Q: What does BEEF-vdW on rev-vdW-DF2 geometries give for an ordered monolayer of the alkene C10H20 (Si-H* + R-CH=CH2 → Si-CH2CH2R*, R = octyl) on (111) face of Si with one Si–H bond per top-layer atom (5.21 molecules per nm², 2 per cell) (remark: not checked against measurements)?
A: The reaction energy per molecule (from the uncoated surface and the gas, negative if favourable) is -0.86 eV.

Task: estimate the rev-vdW-DF2 result for an ordered monolayer of the amine C8H19N (R-NH2 → RNH2*, R = octyl) on bare Cu2O(111) (3.23 molecules per nm², 1 per cell) (remark: not checked against measurements; a non-stoichiometric surface may be more stable; includes a rearrangement of the surface).
Answer: reaction energy per molecule (from the uncoated surface and the gas, negative if favourable) -2.23 eV and reaction energy per area (from the uncoated surface and the gas, negative if favourable) -7.2 eV/nm²

Task: estimate the BEEF-vdW on rev-vdW-DF2 geometries result for an ordered monolayer of the thiol C11H24S (R-SH → RS* + ½ H2, R = undecyl) on clean Cu(111) single-crystal surface (4.55 molecules per nm², 1 per cell) (remark: not checked against measurements; without the metal adatoms that real thiolates bind).
Answer: reaction energy per molecule (from the uncoated surface and the gas, negative if favourable) -1.42 eV

Q: What does rev-vdW-DF2 give for an ordered monolayer of the phosphonic acid C12H11O3P (R-PO(OH)2 → RPO3H* + H*, R = biphenyl-4-yl, H* on a surface anion) on bare (0001)-oriented α-Al<sub>2</sub>O<sub>3</sub> substrate (5.11 molecules per nm², 2 per cell) (remark: not checked against measurements; protons moved, so the layer isn't quite the equation's product; includes a rearrangement of the surface)?
A: The reaction energy per molecule (from the uncoated surface and the gas, negative if favourable) is -4.00 eV and the reaction energy per area (from the uncoated surface and the gas, negative if favourable) is -20.5 eV/nm².

Task: estimate the rev-vdW-DF2 result for an ordered monolayer of the thiol C2H6S (R-SH → RS* + ½ H2, R = ethyl) on clean W(110) single-crystal surface (3.54 molecules per nm², 1 per cell) (remark: not checked against measurements).
Answer: reaction energy per molecule (from the uncoated surface and the gas, negative if favourable) -2.57 eV, reaction energy per area (from the uncoated surface and the gas, negative if favourable) -9.1 eV/nm² and work function of the uncoated surface 5.07 eV

Task: estimate the r2SCAN+rVV10 on rev-vdW-DF2 geometries result for an ordered monolayer of the alcohol C8H18O (R-OH → RO* + H*, R = octyl, H* on a surface anion) on clean monoclinic HfO<sub>2</sub>(-111) (4.58 molecules per nm², 2 per cell) (remark: not checked against measurements; protons moved, so the layer isn't quite the equation's product).
Answer: reaction energy per molecule (from the uncoated surface and the gas, negative if favourable) -2.11 eV

Task: estimate the optB88-vdW on rev-vdW-DF2 geometries result for an ordered monolayer of the thiol C11H24OS (R-SH → RS* + ½ H2, R = 11-hydroxyundecyl) on clean Co(0001) single-crystal surface (5.44 molecules per nm², 2 per cell) (remark: not checked against measurements).
Answer: reaction energy per molecule (from the uncoated surface and the gas, negative if favourable) -3.01 eV

Task: estimate the optB88-vdW on rev-vdW-DF2 geometries result for an ordered monolayer of the sulfonic acid C8H18O3S (R-SO3H → RSO3* + ½ H2, R = octyl) on clean Mo(110) single-crystal surface (4.77 molecules per nm², 1 per cell) (remark: not checked against measurements).
Answer: reaction energy per molecule (from the uncoated surface and the gas, negative if favourable) -3.50 eV

Q: What does rev-vdW-DF2 give for an ordered monolayer of the alkyne C8H6 (R-C≡CH → RCC* + ½ H2, R = phenyl) on clean Ru(0001) single-crystal surface (4.54 molecules per nm², 2 per cell) (remark: not checked against measurements)?
A: The reaction energy per molecule (from the uncoated surface and the gas, negative if favourable) is -2.76 eV, the reaction energy per area (from the uncoated surface and the gas, negative if favourable) is -12.5 eV/nm² and the work function of the uncoated surface is 5.33 eV.

Task: estimate the r2SCAN+rVV10 on rev-vdW-DF2 geometries result for an ordered monolayer of the phosphonic acid C2H7O3P (R-PO(OH)2 → RPO3H* + H*, R = ethyl, H* on a surface anion) on bare monoclinic WO3(001) (1.84 molecules per nm², 1 per cell) (remark: not checked against measurements; protons moved, so the layer isn't quite the equation's product).
Answer: reaction energy per molecule (from the uncoated surface and the gas, negative if favourable) -2.26 eV

Q: What does BEEF-vdW on rev-vdW-DF2 geometries give for an ordered monolayer of the phosphonic acid C6H7O3P (R-PO(OH)2 → RPO3H* + ½ H2, R = phenyl) on bare Au(111) (4.58 molecules per nm², 2 per cell) (remark: not checked against measurements; without the herringbone reconstruction)?
A: The reaction energy per molecule (from the uncoated surface and the gas, negative if favourable) is -0.26 eV and the work function of the uncoated surface is 5.38 eV.

Q: What does r2SCAN+rVV10 on rev-vdW-DF2 geometries give for an ordered monolayer of the thiol C10H5F17S (R-SH → RS* + ½ H2, R = 1H,1H,2H,2H-perfluorodecyl) on clean Ta(110) single-crystal surface (3.72 molecules per nm², 2 per cell) (remark: not checked against measurements)?
A: The reaction energy per molecule (from the uncoated surface and the gas, negative if favourable) is -3.95 eV and the work function of the uncoated surface is 5.01 eV.

Q: What does r2SCAN+rVV10 on rev-vdW-DF2 geometries give for an ordered monolayer of the thiol C10H5F17S (R-SH → RS* + ½ H2, R = 1H,1H,2H,2H-perfluorodecyl) on pristine (100) face of TiN (3.74 molecules per nm², 2 per cell) (remark: not checked against measurements)?
A: The reaction energy per molecule (from the uncoated surface and the gas, negative if favourable) is -2.10 eV and the work function of the uncoated surface is 2.78 eV.

Q: What does r2SCAN+rVV10 on rev-vdW-DF2 geometries give for an ordered monolayer of the silanetriol C4H12O3Si (O-H* + R-Si(OH)3 → O-Si(OH)2R* + H2O, R = butyl) on α-quartz SiO2(0001) with 9.7 geminal silanols per nm² (3.25 molecules per nm², 2 per cell) (remark: not checked against measurements; the silanes aren't cross-linked; includes a rearrangement of the surface)?
A: The reaction energy per molecule (from the uncoated surface and the gas, negative if favourable) is -0.73 eV.

Task: estimate the optB88-vdW on rev-vdW-DF2 geometries result for an ordered monolayer of the carboxylic acid C3H6O2 (R-COOH → RCOO* + H*, R = ethyl, H* on a surface anion) on clean monoclinic ZrO<sub>2</sub>(-111) (4.51 molecules per nm², 2 per cell) (remark: not checked against measurements).
Answer: reaction energy per molecule (from the uncoated surface and the gas, negative if favourable) -2.15 eV

Q: What does optB88-vdW on rev-vdW-DF2 geometries give for an ordered monolayer of the alkene C20H40 (Ge-H* + R-CH=CH2 → Ge-CH2CH2R*, R = octadecyl) on Ge(100)-(2×1), with one H on each dimer atom (3.13 molecules per nm², 1 per cell) (remark: not checked against measurements)?
A: The reaction energy per molecule (from the uncoated surface and the gas, negative if favourable) is -3.50 eV.